{"formula": "monoclinic AgAl₂O₆P", "sg": "C2/c, no. 15", "xc": "r2SCAN meta-GGA", "remark": "has imaginary modes", "most imaginary phonon frequency [1/cm]": -22, "ω_max [1/cm]": 1199, "highest long-wavelength LO phonon frequency ω_LO [1/cm]": 1199}
{"formula": "orthorhombic CsO₆TaW", "sg": "Imma, no. 74", "xc": "r2SCAN meta-GGA", "remark": "has imaginary modes", "most imaginary phonon frequency [1/cm]": -152, "ω_max [1/cm]": 959}
{"formula": "ScAlF6", "sg": "Fm-3m", "xc": "r2SCAN meta-GGA", "remark": "has imaginary modes", "most imaginary phonon frequency [1/cm]": -36, "ω_max [1/cm]": 751, "highest long-wavelength LO phonon frequency ω_LO [1/cm]": 751}
{"formula": "elpasolite F₆GaKRb₂", "xc": "r2SCAN meta-GGA", "remark": "has imaginary modes", "most imaginary phonon frequency [1/cm]": -40, "ω_max [1/cm]": 549}
{"formula": "rhombohedral Bi₆O₁₂V", "sg": "R-3, no. 148", "xc": "r2SCAN meta-GGA", "remark": "has imaginary modes", "most imaginary phonon frequency [1/cm]": -155}
{"formula": "orthorhombic CuK₂Sb", "sg": "Cmcm, no. 63", "xc": "r2SCAN+rVV10", "remark": "has imaginary modes", "most imaginary phonon frequency [1/cm]": -19, "ω_max [1/cm]": 253, "highest long-wavelength LO phonon frequency ω_LO [1/cm]": 253}
{"formula": "orthorhombic O₃SnZn", "sg": "Pnma, no. 62", "xc": "r2SCAN meta-GGA", "remark": "has imaginary modes", "most imaginary phonon frequency [1/cm]": -57, "ω_max [1/cm]": 736, "highest long-wavelength LO phonon frequency ω_LO [1/cm]": 736}
{"formula": "trigonal O₈Re₂Zn", "sg": "P-3m1, no. 164", "xc": "r2SCAN+rVV10", "remark": "has imaginary modes", "most imaginary phonon frequency [1/cm]": -36, "ω_max [1/cm]": 1053}
{"formula": "MnSiO3", "sg": "C2/c", "xc": "r2SCAN+U", "remark": "has imaginary modes", "most imaginary phonon frequency [1/cm]": -38, "ω_max [1/cm]": 1097, "highest long-wavelength LO phonon frequency ω_LO [1/cm]": 1097}
{"formula": "CrTiF6", "sg": "C2/m", "xc": "r2SCAN+U", "remark": "has imaginary modes", "most imaginary phonon frequency [1/cm]": -40, "ω_max [1/cm]": 701, "highest long-wavelength LO phonon frequency ω_LO [1/cm]": 701}
{"formula": "monoclinic MgNb₂O₆", "sg": "C2/m, no. 12", "xc": "r2SCAN meta-GGA", "remark": "has imaginary modes", "most imaginary phonon frequency [1/cm]": -91, "ω_max [1/cm]": 909, "highest long-wavelength LO phonon frequency ω_LO [1/cm]": 906}
{"formula": "trigonal AgF₆NiY", "sg": "P-31c, no. 163", "xc": "r2SCAN+U", "remark": "has imaginary modes", "most imaginary phonon frequency [1/cm]": -10, "ω_max [1/cm]": 485, "highest long-wavelength LO phonon frequency ω_LO [1/cm]": 485}